Calculated properties

Formula, Functional, Remark, Reaction energy with each species adsorbed separately [eV]
elementary step SiHCl2* + * → SiCl2* + H* on Ir(111), r²SCAN+rVV10//rev-vdW-DF2, not checked against measurements, -1.04